Calculated properties

Q: What does RPBE//r2SCAN+rVV10 give for the reaction SbH3(g) → SbH2* + H* (dissociative adsorption; SbH2 goes to the Ge adatom and H to the Ge rest atom) at an adatom and the nearest rest atom (bare Ge and bare Ge) on clean Ge(111) 2×2 surface with Ge adatoms (surface cell area 1.66 nm²) (remark: not checked against measurements)?
A: The precursor-state adsorption energy before reaction (negative = bound) is 0.14 eV and the ΔE_rxn from the separated reactants to the product is -0.79 eV.

Q: What does ωB97M-V//r2SCAN+rVV10 give for the reaction O-Co(iPr-amd)* + H2 → O-CoH* + HiPr-amd (co-reactant's ligand exchange; following O-H* + Co(iPr-amd)2 → O-Co(iPr-amd)* + HiPr-amd; the grafted Co is bonded to one O and one OH of the surface; iPr-amd = N,N'-diisopropylacetamidinato) on low-cristobalite SiO2(101) with 4.9 single silanol groups per square nanometre (surface cell area 1.63 nm²) (remark: not checked against measurements; the reference surface isn't in its lowest form; the reference surface relaxed to a lower form)?
A: The precursor-state adsorption energy before reaction (negative = bound) is -0.08 eV, the energy of the separated products relative to the separated reactants is 1.63 eV, the reaction energy from separated reactants to separated products, best site found is 1.48 eV, the energy of the adsorbed products relative to the separated reactants, before desorption is -0.18 eV and the ΔE_des of the gaseous product is 1.81 eV.

Q: What does ωB97M-V//r2SCAN+rVV10 give for the reaction H2O(g) + H* → OH* + H2(g) (exchange with a surface group; the molecule's H atom bonds to the surface group's H atom, and the rest of the molecule stays on the surface) at a surface In atom on otherwise uncovered (11-20) surface of InN (surface cell area 1.40 nm²) (remark: not checked against measurements)?
A: The precursor-state adsorption energy before reaction (negative = bound) is -1.51 eV, the energy of the separated products relative to the separated reactants is 0.24 eV, the energy of the adsorbed products relative to the separated reactants, before desorption is 0.07 eV and the ΔE_des of the gaseous product is 0.17 eV.

Q: What does RPBE//r2SCAN+rVV10 give for the reaction C2H2(g) → C2H2* (addition to dangling bonds; one C atom bonds to the bare site) at a bare Si atom on 3C-SiC(001)-2×1 with the rest of the surface covered by H (H on an adjacent Si, 1.52 nm² surface cell) (remark: not checked against measurements)?
A: The precursor-state adsorption energy before reaction (negative = bound) is 0.09 eV and the ΔE_rxn from the separated reactants to the product is -0.46 eV.

Q: What does rev-vdW-DF2//r2SCAN+rVV10 give for the reaction O-H* + TiCl4 → O-TiCl3* + HCl (first ligand exchange) on GaN(0001) with a 3:1 OH:H2O termination of the top-layer Ga atoms (surface cell area 1.05 nm²) (remark: not checked against measurements; other bonds change too; the polar slab has an unscreened field)?
A: The precursor-state adsorption energy before reaction (negative = bound) is -1.27 eV, the energy of the separated products relative to the separated reactants is -0.75 eV, the energy of the adsorbed products relative to the separated reactants, before desorption is -1.32 eV and the ΔE_des of the gaseous product is 0.57 eV.

Q: What does ωB97M-V//r2SCAN+rVV10 give for the reaction O-H* + SiMe3(NHSiMe3) → O-SiMe3* + SiMe3(NH2) (first ligand exchange) on hydroxylated m-HfO2(-111) (2.3 terminal OH nm⁻², 2.3 bridging OH nm⁻²) (surface cell area 1.31 nm²) (remark: not checked against measurements; a more strongly bound state lies off this path)?
A: The precursor-state adsorption energy before reaction (negative = bound) is -1.29 eV.

Task: estimate the HSE06-D3(BJ)//r2SCAN+rVV10 with a ωB97M-V cluster correction result for the etch step (*GeCl)(*Si)2SiCl + HCl(g) → (*GeCl)(*Si)SiCl2 + *SiH (HCl breaking the Si-Si back bond) on Cl-covered Si0.5Ge0.5(100) surface (2×1, 1 Cl on each dimer atom) (Si site, nearest neighbors before the step: Cl 2.05 Å, Si 2.34 Å, Si 2.36 Å, Ge 2.47 Å, bond broken: 2.36 Å, cell area: 1.22 nm²) (remark: not checked against measurements; one random arrangement of the alloy).
Answer: adsorption energy of the pre-reaction complex (negative if exothermic) -0.16 eV and reaction energy ΔEr (product relative to isolated reactants) -0.11 eV

Task: estimate the r2SCAN+rVV10 result for the etch step (*N)2(*NH)SiCl + Cl2(g) → (*N)(*NH)SiCl2 + *NCl (Cl2 breaking the Si-N back bond (to *N)) on β-Si3N4(0001) with 6.0 NH2 and 6.0 NH per nm² (1.50 nm² cell) (remark: not checked against measurements).
Answer: adsorption energy of the pre-reaction complex (negative if exothermic) -0.75 eV, reaction energy ΔEr (product relative to isolated reactants) 2.95 eV and energy of reaction from isolated reactants to product at the most favorable site sampled 2.44 eV

Task: estimate the r2SCAN+rVV10 result for the ligand transfer Cl* + Sn(acac)2 → acac* + SnCl(acac), which hands acac to a top Cu atom (originally bonded to 3 Cl) on CuCl(110) surface (surface unit cell of 1.60 nm²) (remark: not checked against measurements; the whole slab distorted, so it may not be the real surface).
Answer: adsorption energy of the unreacted molecule (negative = exothermic) -1.40 eV, ΔE from separated reactants to adsorbed products, prior to desorption -0.60 eV and energy of the separated products relative to the separated reactants, in the most stable surface configuration found 0.16 eV

Q: What does rev-vdW-DF2//r2SCAN+rVV10 give for the ligand transfer F* + AlCl(CH3)2 → Cl* + AlF(CH3)2, which hands Cl to a top Al atom (originally bonded to 2 O and 2 F; already with 1 Cl in place of as many F) on fluorinated α-Al2O3 (0001) surface with an F coverage of 10.2 nm⁻² (surface unit cell of 1.37 nm²) (remark: not checked against measurements; the starting surface has a lower form)?
A: The adsorption energy of the unreacted molecule (negative = exothermic) is -1.53 eV and the ΔE (separated reactants → separated products) is 1.00 eV.

Task: estimate the RPBE//r2SCAN+rVV10 result for the reaction AsH2C(CH3)3(g) → AsH2* + C(CH3)3* (dissociative adsorption; AsH2 goes to the Ga atom and C(CH3)3 to the Sb atom) at two bonded surface atoms (bare Ga and bare Sb) on clean GaSb(110) (1.58 nm² cell) (remark: not checked against measurements).
Answer: precursor-state adsorption energy before reaction (negative = bound) -0.05 eV and ΔE_rxn from the separated reactants to the product 0.25 eV

Task: estimate the HSE06-D3(BJ)//r2SCAN+rVV10 with a ωB97M-V cluster correction result for the reaction Si-H* + Zr(NEtMe)4 → Si-Zr(NEtMe)3* + HNEtMe (ligand exchange on a hydrogen-ended surface) on Si(100)-(2×1), with one H on each dimer atom (1.18 nm² cell) (remark: not checked against measurements).
Answer: energy of adsorption of the unreacted species (exothermic taken as negative) -0.94 eV, reaction energy with reactants and products at infinite separation -0.37 eV, reaction energy ΔEr before product desorption, referenced to the separated reactants -0.77 eV and energy required to desorb the gaseous product 0.41 eV

Task: estimate the RPBE//r2SCAN+rVV10 result for the reaction Zn(C2H5)2(g) → ZnC2H5* + C2H5* (dissociative adsorption; ZnC2H5 goes to the N rest atom and C2H5 to the Al adatom) at an adatom and the nearest rest atom (bare Al and bare N) on clean AlN(000-1)-(2×2) with Al adatoms (surface cell area 1.00 nm²) (remark: not checked against measurements).
Answer: precursor-state adsorption energy before reaction (negative = bound) -1.06 eV and ΔE_rxn from the separated reactants to the product -2.34 eV

Q: What does rev-vdW-DF2//r2SCAN+rVV10 give for the etch step CH3F(g) → CH3 (on 1 Zr) + F (on 1 Zr) (CH3F breaking its C-F bond) on clean (100) surface of ZrN (surface unit cell of 1.36 nm²) (remark: not checked against measurements)?
A: The adsorption energy of the unreacted molecule (negative = exothermic) is -0.45 eV and the ΔE from the separated reactants to the product is -3.01 eV.

Task: estimate the HSE06-D3(BJ)//r2SCAN+rVV10 result for the ligand transfer F* + Hacac → acac* + HF, which hands acac to a top Li atom (originally bonded to 5 F) on LiF(100) (1.18 nm² cell) (remark: not checked against measurements).
Answer: adsorption energy of the unreacted molecule (negative = exothermic) -0.79 eV

Q: What does RPBE//r2SCAN+rVV10 give for the reaction SbH3(g) → SbH2* + H* (dissociative adsorption; SbH2 goes to the In atom and H to the P atom) at two bonded surface atoms (bare In and bare P) on InP(110) (clean surface) (1.47 nm² surface cell) (remark: not checked against measurements)?
A: The energy of adsorption of the unreacted species (exothermic taken as negative) is -0.07 eV and the ΔE_rxn (separated reactants → product) is -0.61 eV.

Task: estimate the HSE06-D3(BJ)//r2SCAN+rVV10 result for the ligand transfer F* + B(CH3)3 → CH3* + BF(CH3)2, which hands CH3 to the added Zr atom (originally bonded to 6 F) on β-ZrF4(100) with one added ZrF4 unit (surface unit cell of 1.54 nm²) (remark: not checked against measurements).
Answer: adsorption energy of the unreacted molecule (negative = exothermic) -0.31 eV, ΔE (separated reactants → separated products) 0.78 eV, ΔE from separated reactants to adsorbed products, prior to desorption 0.21 eV and energy change on desorption of the gaseous product 0.57 eV

Q: What does HSE06-D3(BJ)//r2SCAN+rVV10 with a CCSD(T) cluster correction give for the reaction PH3(g) → PH2* + H* (dissociative adsorption) at the two atoms of one dimer (bare C and bare C) on otherwise H-covered diamond(001)-2×1 (1.01 nm² cell) (remark: not checked against measurements)?
A: The precursor-state adsorption energy before reaction (negative = bound) is -0.25 eV and the ΔE_rxn from the separated reactants to the product is -3.17 eV.

Q: What does rev-vdW-DF2//r2SCAN+rVV10 give for the reaction TiCl4 → TiCl3* + Cl* (dissociative adsorption) on (110)-oriented W surface carrying 50% of a monolayer of O in threefold hollows with 2×1 ordering (surface cell area 1.13 nm²) (remark: not checked against measurements)?
A: The precursor-state adsorption energy before reaction (negative = bound) is -1.32 eV and the ΔE_rxn from the separated reactants to the product is -2.14 eV.

Task: estimate the HSE06-D3(BJ)//r2SCAN+rVV10 result for the ligand transfer F* + Al(C2H5)3 → C2H5* + AlF(C2H5)2, which hands C2H5 to a top In atom (originally bonded to 3 O and 3 F) on fluorinated bixbyite In2O3(111), with 3.4 F per nm² (1.78 nm² cell) (remark: not checked against measurements; the reagent may bind far more strongly at the surface's O).
Answer: adsorption energy of the unreacted molecule (negative = exothermic) -2.00 eV

Task: estimate the r2SCAN+rVV10 result for the etch step CF3I(g) → I and CF3, at the surface (CF3I breaking its C-I bond) on MoS2 monolayer in which one upper S atom in 16 is vacant (1.40 nm² supercell) (remark: not checked against measurements).
Answer: adsorption energy of the pre-reaction complex (negative if exothermic) -0.37 eV and reaction energy ΔEr (product relative to isolated reactants) -0.01 eV

Task: estimate the RPBE//r2SCAN+rVV10 result for the reaction H2S → SH* + H* (dissociative adsorption) on adsorbate-free RuO2(110) (surface cell area 1.18 nm²) (remark: not checked against measurements; its electronic state is in doubt; r2SCAN+rVV10's magnetism here may be an artefact).
Answer: precursor-state adsorption energy before reaction (negative = bound) -0.62 eV and ΔE_rxn from the separated reactants to the product -1.15 eV

Task: estimate the rev-vdW-DF2//r2SCAN+rVV10 result for the ligand transfer O* + Hacnac → O-H* + acnac* (acnac = 4-iminopent-2-en-2-olate), which hands acnac to a top Ti atom (originally bonded to 5 O) on bare rutile TiO2(110) (1.15 nm² cell) (remark: not checked against measurements; sensitive to the slab's thickness).
Answer: adsorption energy of the unreacted molecule (negative = exothermic) -1.78 eV and ΔE from the separated reactants to the product -1.42 eV

Task: estimate the HSE06-D3(BJ)//r2SCAN+rVV10 result for the reaction H(g) + Cl* → HCl(g) (abstraction by a radical) at a surface Sn atom next to Ge on Ge(001)-(2×1):Cl (surface cell area 2.56 nm²) (remark: not checked against measurements).
Answer: precursor-state adsorption energy before reaction (negative = bound) -0.03 eV, energy of the separated products relative to the separated reactants -1.07 eV, energy of the adsorbed products relative to the separated reactants, before desorption -1.37 eV and ΔE_des of the gaseous product 0.30 eV